{"compound": "NbVC", "space_group": "P3m1", "system": "+3% biaxial strain in the (11-20) plane", "method": "MACE-MPA-0 (machine-learned potential)", "energy relative to the unstrained cell [meV/atom]": 26.47, "mean in-plane stress, positive in tension [GPa]": 10.78}
{"compound": "Y2O3", "space_group": "R-3c, #167", "system": "-0.8% biaxial strain in the (11-20) plane", "method": "WC", "energy relative to the unstrained cell [meV/atom]": 1.283, "mean in-plane stress, positive in tension [GPa]": -1.782}
{"compound": "ordered Cd0.2Zn0.8S", "space_group": "I-4m2, #119", "system": "+1% biaxial strain in the (110) plane", "method": "Stillinger-Weber (force field)", "energy relative to the unstrained cell [meV/atom]": 1.158, "mean in-plane stress, positive in tension [GPa]": 0.878}
{"compound": "AgIn", "space_group": "P3m1, #156", "system": "+0.8% biaxial strain in the (0001) plane", "method": "MACE-MPA-0 (machine-learned potential)", "energy relative to the unstrained cell [meV/atom]": 0.446, "mean in-plane stress, positive in tension [GPa]": 0.404}
{"compound": "wurtzite BN", "system": "+1.5% uniaxial strain along [0001], other dimensions held", "method": "GGA-PBEsol", "energy relative to the unstrained cell [meV/atom]": 4.120, "uniaxial stress, positive in tension [GPa]": 14.87}
{"compound": "InGa2AlO6", "space_group": "R3, #146", "system": "+0.5% uniaxial strain along [1-100]", "method": "SevenNet-0 (machine-learned potential)", "energy relative to the unstrained cell [meV/atom]": 0.177, "uniaxial stress, positive in tension [GPa]": 1.074}
{"compound": "ordered SnS0.5Se0.5", "space_group": "Pmm2, #25", "system": "+0.75% uniaxial strain along [001]", "method": "SevenNet-0 (machine-learned potential)", "energy relative to the unstrained cell [meV/atom]": 0.070, "uniaxial stress, positive in tension [GPa]": 0.110}
{"compound": "ordered Ga0.75Al0.25Sb", "space_group": "Pmm2, #25", "system": "+1.5% uniaxial strain along [010]", "method": "GGA-PBEsol", "energy relative to the unstrained cell [meV/atom]": 1.467, "uniaxial stress, positive in tension [GPa]": 1.139}
{"compound": "TiNbAlC", "space_group": "P-3m1, #164", "system": "+2.4% uniaxial strain along [1-100]", "method": "GGA-PBEsol", "energy relative to the unstrained cell [meV/atom]": 7.077, "uniaxial stress, positive in tension [GPa]": 6.600}
{"compound": "MgZn2O3", "space_group": "Cmc2_1, #36", "system": "+1% biaxial strain in the (010) plane", "method": "GGA-PBE", "energy relative to the unstrained cell [meV/atom]": 1.325, "mean in-plane stress, positive in tension [GPa]": 1.795}
{"compound": "EuPbSeTe", "space_group": "R3m", "system": "+0.75% biaxial strain in the (0001) plane", "method": "SevenNet-0 (machine-learned potential)", "energy relative to the unstrained cell [meV/atom]": 0.618, "mean in-plane stress, positive in tension [GPa]": 0.403}
{"compound": "Ga5AlN6", "space_group": "Cm, #8", "system": "+3% biaxial strain in the (001) plane, other dimensions held", "method": "PET-OMAD-S+D3(BJ) (machine-learned potential)", "energy relative to the unstrained cell [meV/atom]": 26.03, "mean in-plane stress, positive in tension [GPa]": 11.77}
{"compound": "AlZrCN", "space_group": "P4/mmm", "system": "+0.75% biaxial strain in the (001) plane", "method": "PET-OMAD-S (machine-learned potential)", "energy relative to the unstrained cell [meV/atom]": 2.090, "mean in-plane stress, positive in tension [GPa]": 3.933}
{"compound": "HfSiO4", "space_group": "Cmmm, #65", "system": "-1.5% uniaxial strain along [001]", "method": "PET-OMat-S (machine-learned potential)", "energy relative to the unstrained cell [meV/atom]": 2.631, "uniaxial stress, positive in tension [GPa]": -5.568}
{"compound": "CsCl-type LiAu", "space_group": "Pm-3m", "system": "+2.4% shear strain between [001] and [110]", "method": "PET-OMat-S (machine-learned potential)", "energy relative to the unstrained cell [meV/atom]": 1.014, "shear stress [GPa]": 0.892}
{"compound": "WS2", "space_group": "P6_3/mmc, #194", "system": "+2% biaxial strain in the (0001) plane", "method": "GFN1-xTB (tight binding)", "energy relative to the unstrained cell [meV/atom]": 9.755, "mean in-plane stress, positive in tension [GPa]": 4.451}
{"compound": "GaAlAsSb", "space_group": "R3m, #160", "system": "+0.8% biaxial strain in the (0001) plane", "method": "PET-OMAD-S (machine-learned potential)", "energy relative to the unstrained cell [meV/atom]": 1.138, "mean in-plane stress, positive in tension [GPa]": 0.887}
{"compound": "SrPbTi2O6", "space_group": "Pmm2, #25", "system": "-0.75% biaxial strain in the (010) plane", "method": "GGA-PBEsol", "energy relative to the unstrained cell [meV/atom]": 1.191, "mean in-plane stress, positive in tension [GPa]": -1.869}
{"compound": "LuAuGe", "space_group": "P63mc", "system": "+1% uniaxial strain along [0001], other dimensions held", "method": "MACE-MPA-0 (machine-learned potential)", "energy relative to the unstrained cell [meV/atom]": 0.635, "uniaxial stress, positive in tension [GPa]": 1.016}
{"compound": "Pb3Zn2SeTe4", "space_group": "C2/m, #12", "system": "-0.8% uniaxial strain along [100]", "method": "GGA-PBEsol", "energy relative to the unstrained cell [meV/atom]": 0.072, "uniaxial stress, positive in tension [GPa]": -0.097}
{"compound": "Ta3WC2N2", "space_group": "Cm, #8", "system": "+1.2% biaxial strain in the (100) plane", "method": "PET-OMAD-S (machine-learned potential)", "energy relative to the unstrained cell [meV/atom]": 6.295, "mean in-plane stress, positive in tension [GPa]": 7.573}
{"compound": "rock-salt LaSb", "space_group": "Fm-3m, #225", "system": "+1% biaxial strain in the (001) plane", "method": "GGA-PBEsol", "energy relative to the unstrained cell [meV/atom]": 2.831, "mean in-plane stress, positive in tension [GPa]": 1.469}
{"compound": "TiMoN2O2", "space_group": "C2/m, #12", "system": "-1% biaxial strain in the (010) plane", "method": "GGA-PBEsol", "energy relative to the unstrained cell [meV/atom]": 3.080, "mean in-plane stress, positive in tension [GPa]": -3.789}
{"compound": "MoW3S2Se6", "system": "2D slab, -3% biaxial strain in its plane", "method": "GFN1-xTB (tight binding)", "energy relative to the unstrained cell [meV/atom]": 22.04, "mean in-plane stress, positive in tension [N/m]": -4.031}